crystal & symmetry & system & theory & remark & result \\
\hline
MgZn$_{2}$S$_{3}$ & P6$_{3}$mc, No. 186 & - & DFT-PBEsol & - & volume per atom 20.3 Å^3/atom \\
SrCuZn$_{2}$In & Imm2, No. 44 & - & MACE-MPA-0 (machine-learned potential) & without LO-TO splitting & highest Γ-point phonon frequency 162 cm⁻¹ \\
TiP-type zirconium monoarsenide & - & at 2.5 gigapascals & optPBE-vdW & - & D(E) averaged from about 0.2 eV below to about 0.2 eV above E$_{F}$ 0.332 states/eV per atom \\
tetragonal lead titanium oxide & - & uniaxially strained by -1.2% along [100] & PBEsol on HSE06 bands + SOC & - & Tr(μ$_{h}$)/3 at room temperature 59.15 cm2/V·s; hole mobility parallel to the applied stress at room temperature 76.53 cm2/V·s; average μ$_{h}$ normal to the stress axis at room temperature 50.45 cm2/V·s \\
strontium orthogermanate (Sr$_{2}$GeO$_{4}$) & I4/mmm, No. 139 & (001) in-plane biaxial strain of +2%, no out-of-plane cell relaxation & DFT-PBEsol & - & lowest optical-branch frequency at the BZ center (negative for an imaginary mode) 115.2 cm⁻¹; average ε$_{∞}$ 4.123; isotropically averaged refractive index n(λ → ∞) 2.030; birefringence (n$_{e}$ − n$_{o}$) -0.019 \\
Rb$_{2}$MnCl$_{4}$Br$_{2}$ & I4/mmm, No. 139 & - & DFT-r2SCAN & - & highest spin moment of any atom 3.073 μ_B \\
LaAuPb & P6$_{3}$mc, No. 186 & - & DFT-r2SCAN & - & volume per atom 27.3 Å^3/atom \\
RbKAs2F8 & C2 & - & DFT-PBEsol & - & static relative permittivity 7.2 \\
HfTaSi$_{2}$O$_{7}$ & C2, No. 5 & - & DFT (LDA) & doubtful: it includes the strain energy of another functional's geometry & ΔH$_{f}$ -2.97 eV per atom \\
YTeBr & Pmmn, No. 59 & -1% (001) biaxial strain & rVV10 & - & E$_{strain}$ 1.910 meV atom⁻¹; direction-averaged in-plane stress σ$_{ip}$ (positive for tension) -0.890 GPa \\
KBC & P-6m2 & - & MN15-L & - & reciprocal of the direction-averaged inverse hole effective mass 0.450 m_e \\
Ba2AgCuAs2 & P-6m2 & - & DFT-HSE06 & - & volume per atom 26.8 Å^3/atom \\